We ran HISS+SOC on L12 Al3Mg (remark: doubtful) and found that its ⟨vF⟩ is 15.31 10⁵ m/s.

When tetragonal RhTi2 [I4/mmm] (-3.6% biaxial strain in the (001) plane, other dimensions held) is calculated with HSE06, the ⟨vF⟩ is 6.189 10⁵ m/s, the E(ε) − E(0) is 59.42 meV atom⁻¹ and the average in-plane normal stress (+ tensile, − compressive) is -18.89 GPa.

We ran LDA on cubic Ru2TiHf [Fm-3m] (remark: doubtful) and found that its ⟨vF⟩ is 4.459 10⁵ m/s.

We ran PBEsol on tetragonal zirconium trialuminide [P4/mmm] (remark: doubtful) and found that its ⟨vF⟩ is 4.473 10⁵ m/s and its c-axis Drude plasma frequency is 5.795 eV.